{"formula": "Gd2Pt8P", "sg": "Amm2", "xc": "r²SCAN", "remark": "the magnetic order is undecided", "magnetic moment per atom [μB/atom]": 1.28}
{"formula": "intermetallic Au₃InBi", "sg": "P2₁/c", "xc": "r²SCAN+rVV10", "formation energy with respect to competing phases [meV per atom]": 40, "D(EF) [per eV per atom]": 0.37}
{"formula": "tin oxide Sn₃O₄", "sg": "P2₁/c", "xc": "r²SCAN", "cell volume per atom [Å³/atom]": 16.8}
{"formula": "2H-TaSe2", "sg": "P63/mmc", "experiment": "density 8.66 g/cm³ (2H)", "xc": "r²SCAN+rVV10", "crystallographic density Dx [g/cm3]": 8.43}